Sr-doped antipolar orthorhombic Pbca HfO₂ with 3.12% Sr on the cation sites and 1.56% charge-compensating O vacancies on the O sites, clamped to the polar phase's (111) plane at 0% biaxial strain, in its own lowest orientation, one quasi-random Hf31SrO63 cell by r2SCAN+rVV10 → volume/cation 33.31 Å^3, mean of the two in-plane normal stresses (positive in tension) 1.0 GPa
interface between fcc Rh(111) and MnP-type PtSi(010), listed from the bottom up, matched at 16:3 surface cells, strained by up to 2.2%, each crystal's close-packed rows turned from the last one's by 8° by PBEsol+SOC + Landauer transport (remark: the same calculation in r2SCAN missed its lab check on sharp joins of pure metals; an idealized interface) → RA product 1.86 fΩ m², mean electron reflection probability for incidence from the lower Rh 86.1 %, mean electron reflection probability, upper PtSi side 24.3 %, Landauer–Büttiker conductance per unit area 0.2971 ×10¹⁵ S/m²